Within GFN1-xTB (tight binding), SnSi5C6 (R3, #146) (+1.6% biaxial strain in the (0001) plane) is found to have a cell volume per atom of 11.9 Å3/atom. Within r2SCAN, HfMo3N4 (P-3m1, #164) is found to have a cell volume per atom of 10.4 Å3/atom. Within PBEsol, In5AlN6 (P3m1) is found to have a cell volume per atom of 14.6 Å3/atom. In2Ga2SSe3 (P3m1, #156) was studied in r2SCAN+D3(BJ)-ATM, where its cell volume per atom equals 26.5 Å3/atom.